Calculated properties

LAK on r²SCAN geometries predicts that an In atom (neighbours O at 2.13, 2.14 and 2.32 Å; nearest metal Zn at 2.88 Å; 2.36 Å from the defect) with the most spin in its sphere at an O vacancy holding one H (charge 0; as H on metal; the missing O was bonded to 3 In and 1 Zn; nearest metals Zn at 1.8 Å, In at 2.2 Å, In at 2.4 Å, In at 2.4 Å and Ga at 3.7 Å) in amorphous form of InGaZnO₄ (remark: a learned potential made the glass; it may ionize in a larger cell; this form is never the stable one in HSE06) has an atomic s spin population ρs in the PAW sphere of 0.210 electrons, a p-projected spin density integrated over the atomic PAW sphere of 0.065 electrons and a d contribution to the atomic spin moment inside the PAW sphere of -0.007 electrons. HSE06 on r²SCAN geometries gives a Zn atom (neighbours O at 1.95, 2.07 and 2.17 Å; H at 1.65 Å; nearest metal Zn at 2.80 Å; 1.65 Å from the defect) at an O vacancy with one H 2.7 Å away (charge 0; as H on metal; the missing O was bonded to 1 In and 3 Zn; the metals nearest to the vacant site are Zn at 1.9 Å, Zn at 2.0 Å, In at 2.2 Å, Zn at 2.2 Å and Zn at 3.1 Å) in a-InGaZnO (In:Ga:Zn = 5:1:6) (remark: a learned potential made the glass; it may ionize in a larger cell; this form is never the stable one in HSE06) an atomic s spin population ρs in the PAW sphere of 0.028 electrons, a p-projected spin density integrated over the atomic PAW sphere of 0.038 electrons and a d contribution to the atomic spin moment inside the PAW sphere of 0.006 electrons.